Calculated properties

surface reaction HBr(ads) → Br(ads) + H(ads) on Si-terminated NbSi2(10-12)
functional: optB88-vdW//rev-vdW-DF2
remark: not checked against measurements
energy change of the surface reaction, each species adsorbed on its own: -1.72 eV

SiH3I* → SiH3* + I* on C49 TiSi2(021) (Si-terminated, a < c < b setting)
functional: r²SCAN+rVV10//rev-vdW-DF2
remark: not checked against measurements
energy change of the surface reaction, each species adsorbed on its own: -1.77 eV